a-InGaZnO₄ at a low density of 5.53 g/cm³, In atom (neighbours O at 2.06, 2.10 and 2.16 Å; nearest metal In at 3.28 Å; 2.38 Å from the defect) with the most spin in its sphere at an O vacancy (charge +1; the missing O was bonded to 3 In and 1 Ga; nearest metals Ga at 2.2 Å, In at 2.3 Å, In at 2.4 Å, In at 2.8 Å and In at 3.0 Å) by LAK on r²SCAN geometries (remark: a learned potential made the glass; this form is never the stable one in HSE06) → s-orbital spin population in the atom's PAW sphere 0.176 electrons, atomic p spin population (PAW sphere) 0.107 electrons, d component of the site-projected spin magnetisation (PAW sphere) -0.011 electrons